Relaxed structures from a DFT study of Ti on Si's site near the interface of pseudomorphic Si0.75Ge0.25 on Si(001)

They can include metastable forms and reference structures, such as a clean host or a free molecule. Learned potentials proposed many of the starting structures, and made any amorphous part.

A periodic cell (Ge30Si209Ti, charge -3, net moment 1 μB), relaxed in r2SCAN:
240
Lattice="12.174 0 0 0 12.174 0 0 0 32.9198" pbc="T T T"
Si 7.912 0.603 0.687
Si 11.56 1.859 0.692
Si 3.036 3.036 0.712
Si 6.676 4.291 0.689
Ge 10.34 5.479 0.715
Si 1.825 6.689 0.71
Si 5.466 7.928 0.708
Ge 9.116 9.139 0.713
Ge 0.625 10.312 0.692
Si 4.265 11.57 0.716
Ge 0.009 0.031 2.09
Si 3.657 1.22 2.084
Ge 7.307 2.448 2.084
Si 10.966 3.638 2.108
Si 2.404 4.854 2.063
Si 6.102 6.112 2.059
Si 9.746 7.315 2.123
Si 1.227 8.483 2.112
Si 4.854 9.743 2.09
Si 8.47 10.983 2.091
Ge 4.246 5.502 3.443
Si 7.908 6.716 3.442
Si 1.861 0.617 3.471
Si 5.467 1.804 3.466
Si 9.16 3.036 3.481
Si 0.6 4.282 3.463
Si 11.576 7.901 3.481
Si 3.037 9.141 3.471
Si 6.668 10.36 3.466
Ge 10.304 11.574 3.502
Si 6.087 0.01 4.845
Si 3.61 7.325 4.848
Si 7.295 8.524 4.795
Si 10.971 9.716 4.836
Si 2.464 10.98 4.83
Si 9.719 1.251 4.898
Ge 1.207 2.441 4.874
Ge 4.867 3.632 4.883
Ge 8.53 4.884 4.859
Si 0.001 6.083 4.862
Si 7.888 0.647 6.231
Si 1.82 6.69 6.232
Ge 5.48 7.893 6.212
Ge 9.133 9.088 6.212
Ge 0.619 10.374 6.232
Si 4.259 11.623 6.209
Si 11.533 1.834 6.279
Si 3.028 3.056 6.292
Si 6.705 4.261 6.272
Si 10.38 5.473 6.261
Si 3.655 1.233 7.628
Si 7.305 2.447 7.63
Si 10.957 3.659 7.648
Si 2.427 4.885 7.633
Si 6.08 6.062 7.634
Si 9.72 7.256 7.63
Si 1.208 8.505 7.593
Ge 4.881 9.794 7.61
Ge 8.538 10.985 7.627
Si -0.001 0.036 7.652
Si 1.834 0.638 9.001
Si 5.477 1.863 8.989
Si 9.126 3.041 9.009
Si 0.613 4.274 9.012
Si 4.261 5.457 8.996
Si 7.903 6.659 8.988
Ge 11.554 7.922 9.014
Ge 3.005 9.151 9.011
Si 6.71 10.364 9.014
Si 10.378 11.584 9.036
Ge 6.117 0.037 10.388
Si 9.736 1.223 10.38
Si 1.253 2.461 10.372
Si 4.868 3.658 10.387
Si 8.489 4.855 10.369
Si 0.025 6.083 10.399
Ge 3.657 7.276 10.422
Ge 7.313 8.512 10.392
Si 10.954 9.769 10.424
Si 2.378 10.994 10.387
Si 7.956 0.633 11.797
Ge 11.594 1.805 11.764
Si 3.05 3.068 11.767
Si 6.687 4.268 11.764
Ge 10.322 5.522 11.756
Si 1.806 6.686 11.81
Si 5.495 7.885 11.811
Si 9.139 9.167 11.793
Si 0.611 10.346 11.785
Ge 4.223 11.586 11.777
Si 7.328 2.462 13.132
Si 3.608 1.254 13.153
Ge 10.967 3.672 13.197
Si 2.447 4.874 13.161
Si 6.089 6.071 13.173
Si 9.712 7.353 13.166
Si 1.239 8.532 13.151
Ge 4.869 9.719 13.204
Si 8.54 10.98 13.167
Si 0.012 12.139 13.179
Si 1.84 0.562 14.527
Ge 5.482 1.832 14.524
Si 9.098 3.077 14.546
Si 0.652 4.288 14.548
Si 4.251 5.505 14.545
Si 7.907 6.713 14.532
Si 10.369 11.533 14.544
Ge 11.557 7.97 14.553
Si 3.012 9.124 14.585
Si 6.737 10.362 14.552
Ge 9.727 1.218 15.908
Ge 1.217 2.415 15.908
Si 4.883 3.692 15.911
Si 8.525 4.901 15.91
Si 3.618 7.299 15.949
Si 7.325 8.534 15.914
Si 2.363 10.936 15.947
Si 6.08 12.152 15.926
Ge 0.071 6.108 15.977
Si 11.035 9.807 15.999
Si 7.883 0.592 17.298
Si 11.559 1.822 17.324
Si 3.102 2.987 17.271
Si 6.705 4.281 17.275
Si 10.336 5.499 17.288
Si 5.479 7.93 17.255
Si 9.162 9.136 17.27
Si 4.24 11.524 17.252
Si 1.824 6.878 17.421
Si 0.7 10.184 17.442
Si 3.661 1.167 18.642
Si 7.296 2.44 18.634
Si 10.939 3.668 18.631
Si 2.454 4.805 18.562
Si 6.091 6.111 18.627
Si 4.803 9.708 18.647
Si 8.512 10.939 18.647
Si 0.012 12.123 18.59
Si 9.796 7.332 18.66
Si 2.832 9.091 19.817
Ti 1.805 6.819 19.928
Si 11.722 7.972 19.87
Si 1.805 0.593 19.983
Si 5.477 1.816 19.996
Si 9.128 3.038 19.997
Si 0.589 4.245 19.99
Si 4.286 5.481 20
Si 7.935 6.711 19.978
Si 6.66 10.335 19.977
Si 10.364 11.552 19.983
Si 9.74 1.201 21.343
Si 1.218 2.428 21.345
Si 8.509 4.872 21.341
Si 7.317 8.528 21.341
Si 10.984 9.697 21.307
Si 2.43 10.904 21.297
Si 4.86 3.644 21.353
Si 12.07 6.083 21.39
Si 3.729 7.353 21.41
Si 6.086 12.161 21.352
Si 7.915 0.597 22.711
Si 11.563 1.818 22.707
Si 3.035 3.037 22.714
Si 6.691 4.256 22.709
Si 1.828 6.701 22.735
Si 9.153 9.137 22.689
Si 0.608 10.347 22.687
Si 4.236 11.553 22.68
Si 10.306 5.446 22.762
Si 5.534 7.924 22.756
Si 3.647 1.201 24.06
Si 7.3 2.425 24.07
Si 10.953 3.622 24.094
Si 2.425 4.86 24.071
Si 6.089 6.069 24.089
Si 9.73 7.316 24.078
Si 1.209 8.532 24.062
Si 4.859 9.756 24.078
Si 8.526 10.945 24.07
Si 12.173 12.16 24.062
Si 1.82 0.605 25.428
Si 5.47 1.819 25.427
Si 9.119 3.026 25.447
Si 0.605 4.255 25.441
Si 4.25 5.474 25.436
Si 7.914 6.691 25.447
Si 11.564 7.915 25.435
Si 3.034 9.13 25.432
Si 6.695 10.351 25.434
Si 10.349 11.561 25.434
Si 9.733 1.205 26.807
Si 1.216 2.429 26.8
Si 4.864 3.646 26.793
Si 8.52 4.859 26.804
Si 12.169 6.086 26.797
Si 3.645 7.305 26.793
Si 7.298 8.521 26.798
Si 10.953 9.737 26.801
Si 2.43 10.958 26.796
Si 6.082 12.172 26.798
Si 7.904 0.604 28.166
Si 11.563 1.827 28.163
Si 3.042 3.043 28.162
Si 6.687 4.257 28.16
Si 10.346 5.472 28.162
Si 1.822 6.7 28.159
Si 5.471 7.909 28.156
Si 9.124 9.134 28.161
Si 0.607 10.349 28.16
Si 4.254 11.567 28.16
Si -0.001 0 29.523
Si 3.65 1.219 29.527
Si 7.295 2.432 29.527
Si 10.956 3.651 29.532
Si 2.433 4.873 29.52
Si 6.074 6.083 29.522
Si 9.728 7.301 29.517
Si 1.216 8.525 29.523
Si 4.866 9.736 29.516
Si 8.514 10.956 29.531
Si 1.825 0.611 30.889
Si 5.471 1.829 30.899
Si 9.121 3.043 30.888
Si 0.614 4.265 30.888
Si 4.252 5.482 30.895
Si 7.899 6.698 30.879
Si 11.558 7.91 30.873
Si 3.049 9.127 30.886
Si 6.684 10.35 30.887
Si 10.347 11.575 30.884
Si 8.491 4.869 32.236
Si 0.015 6.099 32.242
Si 7.27 8.516 32.24
Si 10.949 9.736 32.219
Si 2.469 10.963 32.239
Si 9.738 1.221 32.256
Si 1.218 2.439 32.254
Si 4.854 3.655 32.261
Si 3.646 7.306 32.265
Si 6.082 12.172 32.257

A periodic cell (Ge30Si209Ti, charge +1, net moment 1 μB), relaxed in r2SCAN:
240
Lattice="12.174 0 0 0 12.174 0 0 0 32.9198" pbc="T T T"
Si 7.915 0.602 0.692
Si 11.564 1.856 0.697
Si 3.039 3.034 0.716
Si 6.681 4.289 0.694
Ge 10.344 5.478 0.718
Si 1.829 6.687 0.713
Si 5.468 7.927 0.711
Ge 9.12 9.137 0.718
Ge 0.628 10.312 0.696
Si 4.268 11.567 0.72
Ge 0.009 0.031 2.093
Si 3.656 1.22 2.087
Ge 7.307 2.449 2.088
Si 10.966 3.64 2.109
Si 2.405 4.856 2.066
Si 6.103 6.114 2.061
Si 9.749 7.315 2.123
Si 1.228 8.486 2.111
Si 4.854 9.743 2.092
Si 8.47 10.984 2.092
Ge 4.247 5.505 3.442
Si 7.91 6.72 3.441
Si 1.86 0.619 3.472
Si 5.468 1.806 3.465
Si 9.161 3.038 3.479
Si 0.601 4.285 3.462
Si 11.579 7.904 3.479
Si 3.037 9.145 3.469
Si 6.668 10.363 3.464
Ge 10.304 11.577 3.5
Si 6.083 0.015 4.845
Si 3.608 7.331 4.844
Si 7.293 8.531 4.796
Si 10.969 9.723 4.834
Si 2.46 10.986 4.83
Si 9.715 1.256 4.898
Ge 1.202 2.447 4.872
Ge 4.864 3.638 4.879
Ge 8.528 4.891 4.856
Si 0.001 6.09 4.86
Si 7.883 0.655 6.227
Si 1.819 6.699 6.228
Ge 5.478 7.9 6.204
Ge 9.134 9.097 6.208
Ge 0.615 10.384 6.228
Si 4.255 11.63 6.205
Si 11.528 1.842 6.274
Si 3.024 3.065 6.282
Si 6.703 4.267 6.263
Si 10.379 5.48 6.253
Si 12.166 0.048 7.649
Si 3.645 1.246 7.621
Si 7.295 2.458 7.625
Si 10.949 3.671 7.645
Si 2.422 4.896 7.625
Si 6.076 6.073 7.624
Si 9.718 7.267 7.622
Si 1.203 8.518 7.588
Ge 4.874 9.802 7.601
Ge 8.534 10.997 7.621
Si 1.827 0.653 8.995
Si 5.463 1.88 8.977
Si 9.116 3.053 9.002
Si 0.608 4.288 9.002
Si 4.258 5.47 8.984
Si 7.901 6.665 8.975
Ge 11.552 7.934 9.006
Ge 3.003 9.163 9.003
Si 6.705 10.371 8.999
Si 10.372 11.6 9.032
Ge 6.099 0.051 10.363
Si 9.726 1.245 10.379
Si 1.246 2.482 10.367
Si 4.86 3.679 10.381
Si 8.472 4.867 10.366
Si 0.02 6.099 10.39
Ge 3.65 7.29 10.411
Ge 7.307 8.521 10.375
Si 10.945 9.784 10.413
Si 2.37 11.01 10.376
Ge 10.315 5.525 11.734
Si 7.927 0.658 11.77
Ge 11.587 1.839 11.76
Si 3.041 3.103 11.756
Si 6.669 4.289 11.768
Si 1.803 6.699 11.799
Si 5.494 7.892 11.792
Si 9.129 9.178 11.775
Si 0.602 10.367 11.769
Ge 4.217 11.602 11.76
Si 3.619 1.289 13.123
Si 7.309 2.479 13.127
Si 9.688 7.352 13.134
Si 1.228 8.552 13.129
Si 8.494 11.001 13.124
Ge 10.961 3.707 13.206
Si 2.438 4.902 13.173
Si 6.063 6.095 13.184
Ge 4.87 9.732 13.175
Si 0.004 12.166 13.159
Si 1.839 0.641 14.482
Ge 5.468 1.862 14.528
Si 9.088 3.09 14.534
Si 7.901 6.716 14.522
Ge 11.545 7.946 14.503
Si 3.021 9.122 14.548
Si 6.721 10.376 14.543
Si 10.314 11.59 14.472
Si 0.646 4.331 14.572
Si 4.227 5.537 14.576
Si 10.878 9.794 15.846
Si 2.473 11.013 15.83
Si 6.082 0.003 15.915
Ge 9.714 1.236 15.901
Ge 1.231 2.457 15.921
Si 4.852 3.713 15.929
Si 8.501 4.9 15.903
Si 7.305 8.537 15.893
Ge 0.055 6.162 16.015
Si 3.576 7.346 15.988
Si 0.585 10.426 17.05
Si 7.886 0.604 17.297
Si 11.561 1.832 17.302
Si 3.054 3.122 17.319
Si 6.689 4.283 17.278
Si 10.323 5.462 17.279
Si 5.48 7.927 17.253
Si 9.123 9.134 17.268
Si 4.253 11.59 17.267
Si 1.777 6.988 17.523
Si 3.658 1.251 18.637
Si 7.295 2.445 18.639
Si 6.049 6.095 18.641
Si 9.656 7.271 18.621
Si 4.951 9.774 18.611
Si 8.545 10.957 18.64
Si 0.022 12.147 18.608
Si 10.941 3.651 18.658
Si 2.395 4.974 18.658
Ti 1.04 9.079 19.05
Si 1.848 0.576 19.986
Si 5.486 1.817 20.009
Si 9.126 3.019 20.01
Si 0.612 4.235 20.008
Si 4.252 5.454 20.017
Si 7.867 6.669 20.007
Si 11.437 7.722 20.047
Si 6.745 10.349 20.009
Si 10.382 11.531 19.989
Si 3.272 9.06 20.052
Si 10.966 9.677 21.342
Si 2.467 10.908 21.339
Si 9.751 1.185 21.358
Si 1.22 2.399 21.357
Si 4.873 3.634 21.373
Si 8.517 4.848 21.369
Si 12.164 6 21.432
Si 3.709 7.245 21.436
Si 7.306 8.505 21.371
Si 6.1 12.162 21.363
Si 7.927 0.583 22.727
Si 11.571 1.8 22.725
Si 3.044 3.019 22.723
Si 6.701 4.238 22.738
Si 1.831 6.674 22.742
Si 9.14 9.102 22.729
Si 0.626 10.307 22.703
Si 4.278 11.542 22.724
Si 10.331 5.424 22.769
Si 5.521 7.882 22.778
Si 3.655 1.195 24.084
Si 7.314 2.409 24.091
Si 10.952 3.606 24.114
Si 2.438 4.843 24.094
Si 6.114 6.054 24.121
Si 9.745 7.279 24.099
Si 1.223 8.502 24.094
Si 4.877 9.721 24.098
Si 8.53 10.933 24.09
Si 0.007 12.142 24.072
Si 1.829 0.586 25.442
Si 5.484 1.803 25.446
Si 10.36 11.543 25.448
Si 9.13 3.009 25.47
Si 0.612 4.24 25.456
Si 4.267 5.456 25.455
Si 7.932 6.673 25.474
Si 11.571 7.896 25.456
Si 3.049 9.117 25.453
Si 6.704 10.331 25.455
Si 9.744 1.189 26.823
Si 1.221 2.414 26.811
Si 4.875 3.63 26.811
Si 8.532 4.844 26.827
Si 0.004 6.07 26.816
Si 3.655 7.288 26.809
Si 7.309 8.506 26.818
Si 10.96 9.723 26.815
Si 2.437 10.944 26.812
Si 6.09 12.158 26.815
Si 7.913 0.591 28.179
Si 11.572 1.814 28.178
Si 3.049 3.029 28.172
Si 6.697 4.244 28.177
Si 10.355 5.461 28.182
Si 1.831 6.686 28.173
Si 5.48 7.899 28.17
Si 9.134 9.122 28.178
Si 0.614 10.338 28.173
Si 4.262 11.555 28.175
Si 3.654 1.21 29.539
Si 7.302 2.421 29.539
Si 10.962 3.641 29.546
Si 2.439 4.861 29.53
Si 6.08 6.074 29.532
Si 9.736 7.292 29.532
Si 1.222 8.515 29.534
Si 4.872 9.726 29.528
Si 8.521 10.947 29.542
Si 0.007 12.165 29.536
Si 1.831 0.604 30.9
Si 5.477 1.821 30.907
Si 9.128 3.034 30.898
Si 0.621 4.258 30.898
Si 4.257 5.474 30.902
Si 7.904 6.691 30.889
Si 11.566 7.904 30.884
Si 3.054 9.121 30.894
Si 6.691 10.343 30.896
Si 10.353 11.569 30.892
Si 8.495 4.865 32.243
Si 0.019 6.094 32.25
Si 7.274 8.512 32.248
Si 10.952 9.734 32.228
Si 2.472 10.958 32.247
Si 9.742 1.216 32.266
Si 1.222 2.435 32.261
Si 4.857 3.651 32.268
Si 3.649 7.301 32.27
Si 6.085 12.169 32.265

A periodic cell (Ge30Si209Ti, charge +1, net moment 1 μB), relaxed in r2SCAN:
240
Lattice="12.174 0 0 0 12.174 0 0 0 32.9198" pbc="T T T"
Si 7.913 0.599 0.691
Si 11.561 1.853 0.696
Si 3.036 3.032 0.714
Si 6.679 4.286 0.693
Ge 10.342 5.475 0.717
Si 1.828 6.684 0.712
Si 5.468 7.925 0.709
Ge 9.12 9.135 0.716
Ge 0.627 10.309 0.694
Si 4.267 11.565 0.718
Ge 0.011 0.025 2.09
Si 3.657 1.215 2.083
Ge 7.308 2.443 2.085
Si 10.966 3.633 2.108
Si 2.405 4.85 2.064
Si 6.104 6.108 2.058
Si 9.749 7.309 2.121
Si 1.229 8.48 2.11
Si 4.856 9.738 2.09
Si 8.472 10.978 2.09
Ge 4.247 5.497 3.44
Si 7.91 6.71 3.44
Si 1.861 0.61 3.469
Si 5.468 1.798 3.463
Si 9.16 3.03 3.478
Si 0.601 4.275 3.462
Si 11.579 7.895 3.477
Si 3.038 9.136 3.467
Si 6.669 10.353 3.463
Ge 10.306 11.569 3.498
Si 6.087 0.003 4.841
Si 3.61 7.318 4.842
Si 7.294 8.517 4.792
Si 10.972 9.711 4.83
Si 2.464 10.974 4.826
Si 9.719 1.244 4.894
Ge 1.208 2.435 4.869
Ge 4.867 3.627 4.877
Ge 8.53 4.878 4.855
Si 0.002 6.078 4.857
Si 7.887 0.64 6.224
Si 1.821 6.683 6.224
Ge 5.478 7.884 6.204
Ge 9.134 9.081 6.204
Ge 0.618 10.368 6.223
Si 4.26 11.615 6.201
Si 11.534 1.826 6.27
Si 3.029 3.049 6.283
Si 6.704 4.253 6.263
Si 10.379 5.466 6.251
Si 12.171 0.027 7.641
Si 3.654 1.225 7.619
Si 7.302 2.439 7.621
Si 10.956 3.652 7.638
Si 2.426 4.877 7.623
Si 6.079 6.054 7.623
Si 9.72 7.25 7.619
Si 1.206 8.499 7.582
Ge 4.882 9.785 7.597
Ge 8.538 10.976 7.614
Si 1.831 0.629 8.988
Si 5.473 1.853 8.98
Si 9.125 3.032 8.994
Si 0.611 4.269 9.001
Si 4.259 5.447 8.985
Si 7.901 6.65 8.975
Ge 11.553 7.915 9
Ge 3.005 9.145 8.994
Si 6.709 10.354 8.998
Si 10.375 11.575 9.023
Ge 6.119 0.026 10.374
Si 9.729 1.214 10.364
Si 1.248 2.452 10.356
Si 4.866 3.648 10.377
Si 8.487 4.845 10.353
Si 0.021 6.078 10.385
Ge 3.655 7.27 10.402
Ge 7.315 8.506 10.375
Si 10.951 9.759 10.408
Si 2.375 10.984 10.369
Ge 11.585 1.805 11.742
Si 3.042 3.058 11.749
Si 6.688 4.251 11.748
Ge 10.317 5.51 11.736
Si 7.951 0.63 11.784
Si 1.808 6.678 11.788
Si 5.494 7.871 11.786
Si 9.137 9.158 11.777
Si 0.607 10.341 11.764
Ge 4.217 11.58 11.754
Si 3.621 1.246 13.137
Si 7.325 2.454 13.126
Si 2.426 4.861 13.141
Si 6.107 6.066 13.148
Si 9.699 7.338 13.142
Si 1.222 8.521 13.129
Si 8.538 10.974 13.146
Ge 10.95 3.663 13.178
Ge 4.894 9.718 13.175
Si 12.161 12.129 13.15
Si 1.797 0.636 14.477
Ge 5.476 1.831 14.523
Si 9.091 3.074 14.54
Si 0.636 4.266 14.53
Si 4.277 5.421 14.488
Si 7.908 6.699 14.528
Ge 11.546 7.943 14.524
Si 3.023 9.109 14.533
Si 6.741 10.362 14.54
Si 10.349 11.553 14.527
Ge 9.715 1.221 15.909
Ge 1.214 2.433 15.936
Si 4.875 3.668 15.938
Si 8.518 4.891 15.911
Ge 0.034 6.083 15.945
Si 3.67 7.227 15.869
Si 7.326 8.534 15.89
Si 10.965 9.777 15.933
Si 2.397 11.01 15.856
Si 6.095 12.15 15.912
Si 7.877 0.601 17.309
Si 11.546 1.82 17.323
Si 3.069 3.054 17.306
Si 6.703 4.279 17.28
Si 10.332 5.466 17.297
Si 5.506 7.914 17.26
Si 9.138 9.131 17.281
Si 4.261 11.575 17.267
Si 1.801 6.755 17.403
Si 0.594 10.271 17.362
Ti 2.782 9.042 17.477
Si 7.296 2.446 18.649
Si 9.756 7.31 18.643
Si 8.524 10.952 18.645
Si 0.006 12.155 18.643
Si 3.649 1.214 18.657
Si 10.948 3.652 18.664
Si 2.44 4.877 18.659
Si 6.08 6.091 18.654
Si 4.927 9.756 18.689
Si 1.818 0.602 20.014
Si 5.478 1.83 20.013
Si 9.123 3.04 20.017
Si 0.608 4.261 20.012
Si 4.257 5.482 20.022
Si 7.92 6.7 20.001
Si 11.543 7.902 20.031
Si 2.919 9.085 19.975
Si 10.35 11.56 20.012
Si 6.74 10.36 20.063
Si 6.076 0.014 21.389
Si 9.736 1.213 21.371
Si 1.217 2.433 21.37
Si 4.868 3.654 21.376
Si 8.522 4.873 21.368
Si 0.008 6.092 21.366
Si 3.646 7.321 21.359
Si 7.306 8.501 21.389
Si 10.963 9.734 21.365
Si 2.438 10.938 21.353
Si 7.917 0.606 22.74
Si 11.563 1.825 22.73
Si 3.04 3.045 22.732
Si 6.697 4.262 22.732
Si 10.35 5.478 22.728
Si 1.827 6.7 22.732
Si 5.467 7.912 22.736
Si 9.136 9.133 22.738
Si 0.611 10.346 22.729
Si 4.248 11.559 22.734
Si -0.001 -0.001 24.09
Si 3.647 1.217 24.091
Si 7.304 2.435 24.094
Si 10.954 3.65 24.093
Si 2.433 4.872 24.091
Si 6.083 6.085 24.093
Si 9.741 7.301 24.091
Si 1.216 8.523 24.093
Si 4.868 9.739 24.095
Si 8.519 10.955 24.101
Si 5.475 1.823 25.45
Si 1.822 0.611 25.453
Si 9.129 3.04 25.455
Si 0.606 4.263 25.451
Si 4.258 5.477 25.453
Si 7.913 6.693 25.451
Si 11.564 7.913 25.454
Si 3.04 9.132 25.453
Si 6.691 10.347 25.458
Si 10.349 11.565 25.455
Si 6.082 0 26.815
Si 9.738 1.216 26.818
Si 1.215 2.438 26.813
Si 4.867 3.65 26.811
Si 8.518 4.866 26.813
Si 12.171 6.087 26.815
Si 3.65 7.304 26.81
Si 7.305 8.518 26.813
Si 10.956 9.739 26.815
Si 2.433 10.959 26.812
Si 7.908 0.607 28.174
Si 11.566 1.83 28.177
Si 3.043 3.045 28.173
Si 6.69 4.256 28.174
Si 10.343 5.474 28.173
Si 1.825 6.698 28.172
Si 5.477 7.909 28.168
Si 9.129 9.131 28.175
Si 0.609 10.349 28.173
Si 4.256 11.567 28.176
Si 0.003 0.001 29.532
Si 3.65 1.221 29.538
Si 7.297 2.431 29.537
Si 10.954 3.653 29.542
Si 2.435 4.872 29.532
Si 6.077 6.083 29.532
Si 9.732 7.3 29.53
Si 1.219 8.524 29.533
Si 4.871 9.735 29.526
Si 8.519 10.958 29.536
Si 1.826 0.609 30.898
Si 5.473 1.827 30.905
Si 9.123 3.039 30.896
Si 0.614 4.264 30.895
Si 4.254 5.479 30.902
Si 7.901 6.695 30.887
Si 11.562 7.908 30.882
Si 3.052 9.125 30.892
Si 6.689 10.349 30.892
Si 10.35 11.573 30.89
Si 8.494 4.866 32.242
Si 0.017 6.097 32.249
Si 7.274 8.515 32.246
Si 10.951 9.735 32.225
Si 2.471 10.96 32.244
Si 9.741 1.218 32.263
Si 1.218 2.437 32.259
Si 4.855 3.653 32.267
Si 3.648 7.304 32.27
Si 6.085 12.171 32.262
